First-principles data

Formula; System; Method; Remark; Harmonic wavenumber of the O–H stretching mode [cm^-1]; r(O–H) [angstrom]; Bader atomic charge of H [e]
H_i in a-InGaZnO4; charge -1, as a hydroxyl whose O is bonded to In at 2.15 Å, Zn at 2.25 Å, In at 2.31 Å, with the next O 2.1 Å from H; DFT-r2SCAN; "a learned potential made the glass; this method's wavenumbers just missed their lab check"; 3555; 0.975; 0.61